a free-standing (-101) film of 8 cation layers cut from monoclinic (P21/c) ZrO2, bare / r2SCAN+rVV10 (remark: this method missed its lab check) / cation layer 1–2 spacing change vs. bulk (layer 1 at surface, avg. of both sides): -12.4 % / cation layer 2–3 spacing change vs. bulk (layer 1 at surface, avg. of both sides): -5.8 % / cation layer 3–4 spacing change vs. bulk (layer 1 at surface, avg. of both sides): 1.2 % / cation layer 4–5 spacing change vs. bulk (layer 1 at surface, avg. of both sides): -3.6 %
a free-standing (011) film of 8 cation layers cut from polar orthorhombic (Pca21) Hf0.5Zr0.5O2, polar axis c, Hf and Zr in alternate planes, at -1.5% biaxial strain, with 1 × (OH⁻ added on the positive face and H⁺ added on the negative face) per 36 Å² cell / r2SCAN+rVV10 (remark: not checked against measurements) / Δd_1,2/d_bulk (cation layers counted from the positive-polarization face): -20.8 % / Δd_2,3/d_bulk (cation layers counted from the positive-polarization face): 9.4 % / Δd_3,4/d_bulk (cation layers counted from the positive-polarization face): -2.7 % / Δd_4,5/d_bulk (cation layers counted from the positive-polarization face): 2.1 % / Δd_5,6/d_bulk (cation layers counted from the positive-polarization face): -1.9 % / Δd_6,7/d_bulk (cation layers counted from the positive-polarization face): 3.9 %
a free-standing (100) film of 6 cation layers cut from polar orthorhombic (Pca21) HfO2, polar axis c, with 1 NH3 taken up on each face per 25 Å² cell / r2SCAN+rVV10 (remark: not checked against measurements; sensitive to the arrangement of H) / cation layer 1–2 spacing change vs. bulk (layer 1 on the higher-E_vac side): 0.1 % / cation layer 2–3 spacing change vs. bulk (layer 1 on the higher-E_vac side): 0.5 % / cation layer 3–4 spacing change vs. bulk (layer 1 on the higher-E_vac side): 0.4 % / cation layer 4–5 spacing change vs. bulk (layer 1 on the higher-E_vac side): 0.7 % / cation layer 5–6 spacing change vs. bulk (layer 1 on the higher-E_vac side): 1.3 %